{"formula": "clean Cu(111) vs. amorphous SiO2 with 4.1 OH/nm²", "case": "initial uptake of dicarbonyl(methylcyclopentadienyl)(nitrosyl)molybdenum with no inhibitor, precursor partial pressure 10 Pa", "xc": "transition-state theory on rev-vdW-DF2//r²SCAN+rVV10 (no better than guessing on published processes)", "remark": "this method missed its lab check on sticking probabilities; first steps on ideal surfaces, not a film's selectivity; one patch of a glass that a learned potential made; the limits are for a further step that takes 1 s or no time; the slab has a lower form; this approach missed its lab check on selectivity", "lower limit of log10 of the uptake rate on Cu(111) over that on SiO2 (150 °C)": 11.3, "lower limit of log10 of the uptake rate on Cu(111) over that on SiO2 (250 °C)": 6.6, "lower limit of log10 of the uptake rate on Cu(111) over that on SiO2 (350 °C)": 5.0, "upper limit of log10 of the uptake rate on Cu(111) over that on SiO2 (150 °C)": 12.5, "upper limit of log10 of the uptake rate on Cu(111) over that on SiO2 (250 °C)": 10.1, "upper limit of log10 of the uptake rate on Cu(111) over that on SiO2 (350 °C)": 8.5}